Calculated properties

Compound  Case  Functional  Remark  Result
amorphous phase of In-Ga-Zn-O with 5:1:6 cation stoichiometry  Zn atom (bonded to 4 O; 3.79 Å from the defect) at an O vacancy (charge +2; the missing O was bonded to 1 In and 3 Zn; nearest metals Zn at 2.2 Å, In at 2.3 Å, Zn at 2.3 Å, Zn at 2.9 Å and Zn at 3.7 Å)  HSE06 on r2SCAN geometries  such values missed their lab check; a learned potential made the glass; includes a lasting rearrangement of the glass  C_Q(⁶⁷Zn) 17.3 MHz
amorphous In-Ga-Zn oxide (In:Ga:Zn = 1:3:6)  Zn atom (bonded to 4 O; to 5 O without the defect; 3.22 Å from the defect) at interstitial H (charge -1; as a hydroxyl; nearest metals Zn at 2.6 Å, Zn at 2.6 Å, Zn at 2.6 Å, Ga at 2.7 Å and Zn at 2.7 Å)  HSE06 on r2SCAN geometries  such values missed their lab check; a learned potential made the glass; metals trap two of the electrons, and in HSE06 such forms are almost never as stable as charge +1; includes a lasting rearrangement of the glass  C_Q(⁶⁷Zn) 22.2 MHz
amorphous phase of In-Ga-Zn-O with 1:4:1 cation stoichiometry  Zn atom (bonded to 4 O; 3.70 Å from the defect) at an O vacancy holding two H (charge 0; as two H on metals; the missing O was bonded to 1 In, 1 Ga and 1 Zn; nearest metals Zn at 2.1 Å, Ga at 2.2 Å, In at 2.6 Å, Ga at 2.8 Å and Zn at 3.1 Å)  r2SCAN  such values missed their lab check; a learned potential made the glass  C_Q(⁶⁷Zn) 24.6 MHz; EFG asymmetry parameter η 0.78
amorphous In-Zn oxide (In:Zn = 1:5)  Zn atom (bonded to 4 O; 3.32 Å from the defect) at an O vacancy (charge 0; the missing O was bonded to 1 In and 3 Zn; nearest metals Zn at 1.6 Å, Zn at 2.1 Å, Zn at 2.3 Å, In at 2.6 Å and Zn at 3.3 Å)  r2SCAN  such values missed their lab check; a learned potential made the glass  C_Q(⁶⁷Zn) 20.5 MHz; EFG asymmetry parameter η 0.69
a-GaZnO (Ga:Zn = 1:1)  Zn atom (bonded to 4 O at 1.87 to 2.08 Å), defect-free, quenched sample 3  r2SCAN  such values missed their lab check; a learned potential made the glass  C_Q(⁶⁷Zn) -22.5 MHz; EFG asymmetry parameter η 0.50
a-InZnO (In:Zn = 1:2)  Zn atom (bonded to 4 O; to 5 O without the defect; 3.97 Å from the defect) at interstitial H (charge -1; as H on metal; nearest metals In at 1.8 Å, Zn at 1.9 Å, Zn at 2.1 Å, In at 2.9 Å and In at 2.9 Å)  HSE06 on r2SCAN geometries  such values missed their lab check; a learned potential made the glass; usually not the lowest form at this charge  C_Q(⁶⁷Zn) -22.8 MHz
a-GaZnO (Ga:Zn = 1:5)  Zn atom (bonded to 5 O; to 4 O without the defect; 3.72 Å from the defect) at an O vacancy (charge +2; the missing O was bonded to 4 Zn; nearest metals Zn at 1.6 Å, Zn at 1.9 Å, Zn at 2.2 Å, Zn at 2.5 Å and Zn at 3.1 Å)  LAK on r2SCAN geometries  such values missed their lab check; a learned potential made the glass; includes a lasting rearrangement of the glass  C_Q(⁶⁷Zn) -9.7 MHz
amorphous phase of In-Ga-Zn-O with 2:1:3 cation stoichiometry  Zn atom (bonded to 4 O at 1.92 to 2.10 Å), defect-free, quenched sample 7  HSE06 on r2SCAN geometries  such values missed their lab check; a learned potential made the glass  C_Q(⁶⁷Zn) 29.4 MHz
amorphous phase of In-Ga-Zn-O with 1:1:4 cation stoichiometry  Zn atom (bonded to 4 O; 2.48 Å from the defect) (the higher in coupling of 2 such) at interstitial H (charge -1; as a hydroxyl; nearest metals Zn at 2.5 Å, Zn at 2.5 Å, Zn at 2.5 Å, Zn at 2.8 Å and Ga at 3.2 Å)  r2SCAN  such values missed their lab check; a learned potential made the glass; it may ionize in a larger cell; metals trap two of the electrons, and in HSE06 such forms are almost never as stable as charge +1  C_Q(⁶⁷Zn) 19.4 MHz; EFG asymmetry parameter η 0.80
amorphous phase of In-Ga-Zn-O with 1:1:2 cation stoichiometry  Zn atom (bonded to 4 O at 1.95 to 2.07 Å), defect-free, quenched sample 8  HSE06 on r2SCAN geometries  such values missed their lab check; a learned potential made the glass  C_Q(⁶⁷Zn) -21.1 MHz
a-GaZnO (Ga:Zn = 2:1)  Zn atom (bonded to 4 O at 1.95 to 2.04 Å), defect-free, quenched sample 7  HSE06 on r2SCAN geometries  such values missed their lab check; a learned potential made the glass  C_Q(⁶⁷Zn) -16.4 MHz
a-InZnO (In:Zn = 2:1)  Zn atom (bonded to 4 O; to 5 O without the defect; 3.34 Å from the defect) at interstitial H (charge -1; as H on metal; nearest metals Zn at 1.7 Å, In at 2.1 Å, In at 3.0 Å, Zn at 3.3 Å and In at 3.9 Å)  HSE06 on r2SCAN geometries  such values missed their lab check; a learned potential made the glass; usually not the lowest form at this charge  C_Q(⁶⁷Zn) 27.7 MHz
amorphous phase of In-Ga-Zn-O with 3:2:1 cation stoichiometry  Zn atom (bonded to 4 O; 3.70 Å from the defect) at interstitial H (charge -1; as H on metal; nearest metals In at 1.8 Å, Ga at 2.5 Å, Zn at 2.7 Å, In at 3.0 Å and Ga at 3.1 Å)  r2SCAN  such values missed their lab check; a learned potential made the glass; usually not the lowest form at this charge  C_Q(⁶⁷Zn) 30.9 MHz; EFG asymmetry parameter η 0.47
amorphous phase of In-Ga-Zn-O with 1:2:1 cation stoichiometry  Zn atom (bonded to 4 O; 3.12 Å from the defect) at an O vacancy holding two H (charge +2; as one H on metal and a hydroxyl; the missing O was bonded to 2 Ga and 1 Zn; nearest metals Ga at 1.7 Å, Zn at 2.1 Å, Ga at 2.9 Å, Ga at 3.1 Å and Zn at 3.3 Å)  LAK on r2SCAN geometries  such values missed their lab check; a learned potential made the glass; includes a lasting rearrangement of the glass  C_Q(⁶⁷Zn) 44.5 MHz
a-InZnO (In:Zn = 1:3)  Zn atom (with a share of the trapped electrons; neighbours O at 1.93, 2.00 and 2.20 Å; nearest metal In at 2.53 Å; 2.84 Å from the defect) at an O vacancy holding one H (charge -1; as H on metal; the missing O was bonded to 2 In and 2 Zn; nearest metals Zn at 2.1 Å, In at 2.2 Å, In at 2.3 Å, Zn at 2.8 Å and Zn at 3.0 Å)  HSE06 on r2SCAN geometries  such values missed their lab check; a learned potential made the glass; it may ionize in a larger cell; metals trap two of the electrons, and in HSE06 such forms are almost never as stable as charge +1  C_Q(⁶⁷Zn) 24.4 MHz; EFG asymmetry parameter η 0.52
amorphous InGaZnO4 cooled from the melt at 270 K/ps  Zn atom (bonded to 4 O; 2.66 Å from the defect) at an O vacancy with one H 2.7 Å away (charge -1; as H on metal; the missing O was bonded to 1 In, 1 Ga and 1 Zn; the metals nearest to the vacant site are In at 1.3 Å, Ga at 1.6 Å, Zn at 2.7 Å, In at 3.1 Å and Ga at 3.4 Å)  HSE06 on r2SCAN geometries  such values missed their lab check; a learned potential made the glass; metals trap two of the electrons, and in HSE06 such forms are almost never as stable as charge +1  C_Q(⁶⁷Zn) -22.3 MHz